gas-phase ion-pair formation e⁻ + AlH2(vinyl) → AlH(vinyl)⁺ + H⁻ + e⁻
functional: B2GP-PLYP-D3(BJ)//ωB97X-D3(BJ)
remark: not checked against measurements
thermodynamic energy threshold E_thr at 0 K: 9.63 eV

the gas-phase dissociative ionization e⁻ + AlF(NH2)2 → AlF(NH2)⁺ + NH2 + 2 e⁻
functional: B2GP-PLYP-D3(BJ)//ωB97X-D3(BJ)
remark: not checked against measurements
thermodynamic energy threshold E_thr at 0 K: 12.14 eV

gas-phase dissociative electron attachment e⁻ + ZnMe(NEtMe) → ZnMe + NEtMe⁻
functional: PBE0-D3(BJ)//ωB97X-D3(BJ)
remark: not checked against measurements
thermodynamic energy threshold E_thr at 0 K: 2.35 eV

the gas-phase ion-pair formation e⁻ + SiMe2(OtBu) → SiMe(OtBu)⁺ + CH3⁻ + e⁻
functional: PBE0-D3(BJ)//ωB97X-D3(BJ)
remark: not checked against measurements
thermodynamic energy threshold E_thr at 0 K: 9.83 eV

gas-phase negative ion formation via e⁻ + RhCl(CO) → Rh(CO) + Cl⁻
functional: B2GP-PLYP-D3(BJ)//ωB97X-D3(BJ)
remark: not checked against measurements; a ground state's spin is unsure
thermodynamic energy threshold E_thr at 0 K: -0.36 eV

the gas-phase dissociative electron attachment e⁻ + MoCpH(CO) → MoCp(CO)⁻ + H
functional: PBE0-D3(BJ)//ωB97X-D3(BJ)
remark: not checked against measurements; a ground state's spin is unsure
thermodynamic energy threshold E_thr at 0 K: 1.82 eV

the gas-phase dissociative electron attachment e⁻ + Ga(OH2) → Ga⁻ + H2O
functional: ωB97M-V//ωB97X-D3(BJ)
remark: not checked against measurements; an atom's spin-orbit lowering may be too small
thermodynamic energy threshold E_thr at 0 K: 0.00 eV

dissociative electron attachment to gas-phase SnCl₂(OH₂) giving SnCl(OH₂)⁻ (a weakly bound complex of fragments) + Cl
functional: PBE0-D3(BJ)//ωB97X-D3(BJ)
remark: not checked against measurements
thermodynamic energy threshold E_thr at 0 K: 2.75 eV

the gas-phase dissociative electron attachment e⁻ + ScCl3(OH2) → ScCl3⁻ + H2O
functional: B2GP-PLYP-D3(BJ)//ωB97X-D3(BJ)
remark: not checked against measurements
thermodynamic energy threshold E_thr at 0 K: -0.52 eV

gas-phase dissociative ionization e⁻ + BCl2(NMe3) → BCl(NMe3) + Cl⁺ + 2 e⁻
functional: B2GP-PLYP-D3(BJ)//ωB97X-D3(BJ)
remark: not checked against measurements
thermodynamic energy threshold E_thr at 0 K: 17.30 eV

the gas-phase dissociative ionization e⁻ + OsOCl4 → OsCl4⁺ + O + 2 e⁻
functional: PBE0-D3(BJ)//ωB97X-D3(BJ)
remark: not checked against measurements
thermodynamic energy threshold E_thr at 0 K: 13.42 eV

gas-phase negative ion formation via e⁻ + InH(OH)₂ → In(OH)₂ + H⁻
functional: CCSD(T)//ωB97X-D3(BJ)
remark: not checked against measurements
thermodynamic energy threshold E_thr at 0 K: 2.21 eV

gas-phase dissociative electron attachment e⁻ + CpH → C5H5 (SMILES [C]1=CCC=C1) + H⁻, parent molecule: cyclopentadiene
functional: PBE0-D3(BJ)//ωB97X-D3(BJ)
remark: not checked against measurements
thermodynamic energy threshold E_thr at 0 K: 4.21 eV

dissociative electron ionisation of an isolated OsO₂ molecule giving neutral OsO, O⁺ and 2 outgoing electrons
functional: ωB97M-V//ωB97X-D3(BJ)
remark: not checked against measurements; a ground state's spin is unsure; spin-contaminated; lacks the spin-orbit correction
thermodynamic energy threshold E_thr at 0 K: 20.13 eV

the gas-phase ion-pair formation e⁻ + (SiMeCl2)2 → SiMeCl2⁺ + SiMeCl2⁻ + e⁻, parent molecule: 1,1,2,2-tetrachloro-1,2-dimethyldisilane
functional: r2SCAN-D4//ωB97X-D3(BJ)
remark: not checked against measurements
thermodynamic energy threshold E_thr at 0 K: 8.48 eV

gas-phase electron-impact dissociative ionization e + MoF₂Cl₃ → MoFCl₃⁺ + F + 2e
functional: ωB97M-V//ωB97X-D3(BJ)
remark: not checked against measurements
thermodynamic energy threshold E_thr at 0 K: 12.52 eV